Si substituting for Sc at the Σ11 (113)[1-10] symmetric tilt grain boundary in L12 Al3Sc, 0.9 solute atoms per nm² | r2SCAN (remark: not checked against measurements) | segregation energy relative to the equivalent site in bulk Al3Sc (negative if bound), most stable site: -1.36 eV